Compound & Symmetry & System & Functional & Remark & Top optical phonon [cm⁻¹] \\
\hline
InZrSc$_2$ & P4/mmm, tetragonal & -2% isotropic strain within the (001) plane & r2SCAN & without LO-TO splitting & 205 \\
Mn2P & P4/nmm & - & SevenNet-l3i5 (machine-learned potential) & not the ground state; without LO-TO splitting & 447 \\
CsKHgTe & F-43m & - & PBEsol & without LO-TO splitting & 88 \\
AlCoIrZr & F-43m, cubic & +2.4% isotropic strain within the (001) plane & MACE-MPA-0 (machine-learned potential) & without LO-TO splitting & 298 \\